{"formula": "α-Al2O3(0001) with mixed termination after chlorination, 5.1 terminal Cl and 5.1 bridging OH per square nanometre", "case": "Al atom (in C4H10AlO; bonded to O and C, and to 3 O of the surface) of the adsorbed product of the step O-H* + AlMe2(OiPr) → O-AlMe(OiPr)* + CH4, coverage 0.73 per nm²", "xc": "HSE06 ΔSCF on r2SCAN+rVV10 geometries", "remark": "its lab check passed, but had no case like this; the product may have lower forms", "core-level Al 2p3/2 binding-energy shift (relative to the substrate's own line) [eV]": -0.10}
{"formula": "bare (10-10) face of AlN", "case": "surface Al atom (bonded to 3 N, and to N of the adsorbate; 0.1 Å above the adsorbate-free surface's top heavy atom; one of 3 alike) beside reacted ZrCp(NMe2)3 (split into C9H17N2Zr (on Al and N) and C2H6N (on Al)), coverage 0.59 per nm²", "xc": "r2SCAN ΔSCF on r2SCAN+rVV10 geometries", "remark": "its lab check passed, but had no case like this; other products may be lower", "core-level Al 2p3/2 binding-energy shift (relative to the substrate's own line) [eV]": 0.01, "initial-state part of the Al 2p3/2 shift (relative to the substrate's own line) [eV]": -0.04, "final-state (screening) part of the Al 2p3/2 shift (relative to the substrate's own line) [eV]": 0.05}